r²SCAN predicts that a neutral titanium interstitial (Ti$_\text{i}$) in CuAlTiS$_4$ (Imma, #74) (28-atom cell) has a maximum displacement of a host atom from its unrelaxed position of 0.312 angstrom.
r²SCAN gives the neutral hydrogen interstitial (H$_\text{i}$) in Mn$_6$N (C2/m, #12) (28-atom cell) a maximum displacement of a host atom from its unrelaxed position of 0.083 angstrom.
r²SCAN predicts that the neutral fluorine interstitial (F$_\text{i}$) in rhombohedral LiNbO$_3$ (R3c, #161) (40-atom cell) has a maximum displacement of a host atom from its unrelaxed position of 2.563 angstrom.
r²SCAN gives the neutral hydrogen interstitial (H$_\text{i}$) in Sn$_4$Ge$_2$S$_3$Te$_3$ (Pm, #6) (24-atom cell) a maximum displacement of a host atom from its unrelaxed position of 0.574 angstrom.